crystal	case	theory	N–Si separation averaged over 3 neighbours of the defect's nitrogen atom (64-site supercell, single-k-point sampling) [Å]
Si	pair made of Se at a substitutional site and N at an interstitial site, defect charge +1, Cs point symmetry	HSE06 at r2SCAN's lattice	1.730